First-principles data

- La2C2N4ClF (space group Pm): r2SCAN meta-GGA average distance from F to its 14 nearest neighbors 3.161 angstrom, average distance from Cl to its 14 nearest neighbors 3.132 angstrom
- LaCN2F (space group P21/m): r2SCAN meta-GGA average distance from F to its 14 nearest neighbors 2.756 angstrom